- ZnIrBr6 (P-3): DFT (PBEsol) near-Fermi-level density of states (DOS, window half-width ≈ 0.4 eV) 0.638 states/eV per atom
- ordered Zr$_{0.5}$Ti$_{0.5}$Ir$_{3}$ (Fm$\bar{3}$m), +0.8% uniaxial strain parallel to [001]: PBEsol+DMFT largest screened d-shell local moment in the paramagnetic phase 0.011 μ_B, maximum short-time (τ = 0) d-shell moment 1.562 μ_B, mass enhancement factor 1.010
- chromium monosulfide (P6$_{3}$/mmc), with the lattice vectors of CrSe: DFT (PBEsol) near-Fermi-level density of states (DOS, window half-width ≈ 0.2 eV) 0.738 states/eV per atom, spin polarisation near the Fermi level 48.71 %, maximum local spin moment 3.390 μ_B, magnetocrystalline anisotropy energy E$_{MCA}$ (positive favors an easy axis) -0.057 meV/atom, volumetric magnetocrystalline anisotropy K$_{mc}$ (positive for easy axis, negative for easy plane) -0.531 MJ/m³, orbital magnetic moment μ$_{L}$ of the most magnetic species -0.022 μ_B [measured: unstrained CrS (C2/c): ordered moment = 3.4 μB (for Cr, 77 K)]
- orthorhombic beryllium silicon nitride, (010) in-plane biaxial strain of -1.5%, no out-of-plane cell relaxation: TASK hole conductivity effective mass (directional harmonic mean) 0.646 m₀
- Ge4SiC (P3m1), at 5 GPa: DFT (r2SCAN) a-axis length 3.652 Å, c 9.142 Å, crystal density 5.200 g/cm^3, average nearest-neighbor distance 2.184 Å, shortest Si–neighbor distance in the first coordination shell 2.167 Å, longest Si–neighbour distance in the first coordination sphere 2.342 Å
- HfZr$_{2}$VN$_{4}$ (C2): DFT (r2SCAN) (remark: doubtful) formation enthalpy -1.75 eV per atom
- Sr2Zr2N5 (P4/mmm): SG4 softest optical mode frequency at q = 0 (negative if unstable) 75.81 cm⁻¹
- TiPdSi (P$\bar{6}$2m): optB88-vdW computed bandgap 0.00 eV
- ordered Ga$_{0.75}$Al$_{0.25}$As$_{0.75}$Sb$_{0.25}$ (R3m), (0001) in-plane biaxial strain of -2.4%: GFN1-xTB (tight binding) energy difference ΔE with respect to the unstrained lattice 10.95 meV/atom, ⟨σ$_{∥}$⟩ (tension positive) -3.083 GPa
- VMoS$_{4}$ (C2/m): r2SCAN+D3(BJ) atomic volume 17.2 Å^3/atom
- CrPtGa (P3m1): hybrid DFT (HSE06) magnetic moment 1.41 μ_B/atom
- V$_{6}$PdGa (Pm$\bar{3}$), with the lattice vectors of Cr$_{6}$PdGa: DFT (r2SCAN) average nearest-neighbor distance 2.357 Å, mean bond length between the V site and its 14 nearest neighbours 2.662 Å